SrAg2SnS4 [I222], -2.4% [010] uniaxial strain
functional: HSE06
calculated band-gap energy: 1.16 eV

orthorhombic TiPd martensite, -0.5% [001] uniaxial strain
functional: HSE06
mean density of states in a window of roughly ±0.2 eV centred on EF: 0.791 states/eV per atom
average electron speed at the Fermi level: 3.844 10⁵ m/s
total energy per atom referenced to zero strain: 0.278 meV/atom
tension-positive uniaxial stress: -0.924 GPa